At the band alignment in G0W0 (on r2SCAN's bands) level, the (101) facet of melilite-type Ba₂ZnGe₂O₇ (remark: about 0.6 eV more on a face of like energy) shows a limiting barrier from CdTe by G0W0 of 1.20 eV.